monoclinic Ni2PdTe2 in P21/m
functional: r²SCAN
E_f: -0.21 eV/atom

orthorhombic CaMoO3
functional: r2SCAN+U
E_f: -2.63 eV/atom
expt.: formation enthalpy -299.4 kcal/mol (298 K)

tetragonal Na14Hg in P42/mnm
functional: r²SCAN
E_f: -0.02 eV/atom

monoclinic KErSi2O6 in C2/c
functional: r²SCAN
E_f: -3.18 eV/atom

tetragonal Mg3HgBe4F16 in P-4
functional: r²SCAN
E_f: -3.31 eV/atom

tetragonal KTlBr4 in I4mm
functional: r2SCAN+rVV10
E_f: -0.98 eV/atom

TlSe-type thallium indium diselenide
functional: r2SCAN+rVV10
E_f: -0.67 eV/atom

tetragonal Ti4Au4C3 in P4/mmm
functional: r²SCAN
E_f: -0.54 eV/atom

orthorhombic MoOsB4 in Pnma
functional: r²SCAN
E_f: -0.37 eV/atom

rhombohedral Au2AlO2 in R-3m
functional: r²SCAN
E_f: -1.49 eV/atom

CuMg24Cd6GaS32 in P-43m
functional: r2SCANh
E_f: -1.45 eV/atom

orthorhombic lithium antimonate in Pnna
functional: r2SCAN+rVV10
E_f: -1.90 eV/atom

tetragonal TiGeO4 in I-4m2
functional: r²SCAN
E_f: -2.52 eV/atom

Zr3PS4 in C2/m
functional: r²SCAN
E_f: -1.68 eV/atom

rhombohedral NaHf3Zr6Al6C12Bi2 in R-3m
functional: r²SCAN
E_f: -0.70 eV/atom

tetragonal K5SbH3I in P4mm
functional: r2SCAN+rVV10
E_f: -0.62 eV/atom

trigonal VCrFeCo3 in P3m1
functional: r²SCAN
E_f: -0.06 eV/atom

SnGe3O6 in R3
functional: r²SCAN
E_f: -1.61 eV/atom

CdBe2S3 in Cmc21
functional: HSE
E_f: -1.02 eV/atom

cubic Cu2MoTe4 in I-43m
functional: r²SCAN
E_f: -0.11 eV/atom

tetragonal ScTiPd2Sn2 in P-4m2
functional: DFT-LDA
E_f: -0.75 eV/atom

orthorhombic BiIn2SbS6 in Pmn21
functional: r2SCAN+rVV10
E_f: -0.59 eV/atom

monoclinic ordered Mg0.8Zn0.2S in P21
functional: r²SCAN
E_f: -1.52 eV/atom

rhombohedral LaAlF6 in R-3
functional: r²SCAN
E_f: -4.15 eV/atom

cubic BaSi2S5 in Fd-3m
functional: r²SCAN
E_f: -1.28 eV/atom

rhombohedral MgTiGa2B3 in R-3m
functional: r²SCAN
E_f: -0.48 eV/atom

monoclinic AgIn23Sb8S48 in Pm
functional: HSEsol
E_f: -0.53 eV/atom

monoclinic Co3AlSi5 in C2/c
functional: r²SCAN
E_f: -0.38 eV/atom

monoclinic Cs6Ag3Ta2SbTe12 in Cc
functional: r2SCAN+rVV10
E_f: -0.71 eV/atom

orthorhombic cobalt monosilicide in Pnma
functional: r²SCAN
E_f: -0.43 eV/atom
expt.: CoSi (FeSi type, P213): formation enthalpy -24 kcal/mol

orthorhombic LaScPd in Amm2, spin-paired calculation
functional: r²SCAN
E_f: -0.54 eV/atom

Na2Ba2O3 in R-3m
functional: r2SCAN+rVV10
E_f: -2.21 eV/atom